DFT results

[r2SCAN] Hf2Fe3Ir (space group #166): magnetisation = 0.88 T, spin polarisation at Fermi level = -28 %
[r2SCAN+rVV10] K4LaCe3S8 (space group #166): magnetisation = 0.078 T
[r2SCAN] Y8Mg2In (space group #12): magnetisation = 0.011 T, spin polarisation at Fermi level = 11 %
[r2SCAN+rVV10] Sr2MnNpSe5 (space group #36): magnetisation = 0.38 T
[r2SCAN] Zn2MnAl3S8 (space group #166): magnetisation = 0.18 T, spin polarisation at Fermi level = 100 %
[r2SCAN] C15 GdFe2: magnetisation = 0.78 T, spin polarisation at Fermi level = 60 %; vs experiment: saturation magnetisation = 0.76 T (MgCu2 type, 0 K)
[r2SCAN] Hf5CoSn3 (space group #193): magnetisation = 0.046 T, spin polarisation at Fermi level = -11 %
[r2SCAN] Fe3Al (space group P2/m): magnetisation = 1.79 T, spin polarisation at Fermi level = -20 %; vs experiment: Fe3Al (Fm-3m): saturation magnetisation = 1.1 T (293 K)
[r2SCAN] Fe3Co2Rh2 (space group #166): magnetisation = 2.02 T, spin polarisation at Fermi level = -51 %
[r2SCAN] Fe6Co (space group C2/m): magnetisation = 2.54 T, spin polarisation at Fermi level = -54 %
[r2SCAN+rVV10] Fr2KGdCl6 (space group #225): magnetisation = 0.23 T
[r2SCAN] Fe2TiSn (space group #123): magnetisation = 0.80 T, spin polarisation at Fermi level = -2 %
[r2SCAN] NbFe4Ru (space group #216): magnetisation = 1.64 T, spin polarisation at Fermi level = -41 %
[r2SCAN] Ni2PdPt (space group #47): magnetisation = 0.56 T, spin polarisation at Fermi level = -71 %
[r2SCAN] La5Pd2In (space group #140): magnetisation = 0.025 T, spin polarisation at Fermi level = -3 %
[r2SCAN+rVV10] La4GeSbN (space group Cmcm): magnetisation = 0.066 T, spin polarisation at Fermi level = 19 %
[r2SCAN] Fe2Co3Pt3 (space group #47): magnetisation = 1.47 T, spin polarisation at Fermi level = -49 %
[r2SCAN+U] Ba3Ti2TaO9 (space group #164): magnetisation = 0.059 T, spin polarisation at Fermi level = 100 %
[r2SCAN+rVV10] GdYAs2 (space group #166): magnetisation = 0.82 T, spin polarisation at Fermi level = 36 %
[r2SCAN] Cr2FeIr9 (space group #123): magnetisation = 0.41 T, spin polarisation at Fermi level = 48 %
[r2SCAN+U] PaPu2F12 (space group C2/m): magnetisation = 0.45 T, spin polarisation at Fermi level = 100 %
[r2SCAN+rVV10] Ba2Pd2Ga (space group #166): magnetisation = 0.055 T, spin polarisation at Fermi level = 14 %
[r2SCAN] LuPuSe2 (space group #166): magnetisation = 0.72 T, spin polarisation at Fermi level = 63 %
[r2SCAN+rVV10] SrCaBi (space group P4/nmm): magnetisation = 0.11 T, spin polarisation at Fermi level = 86 %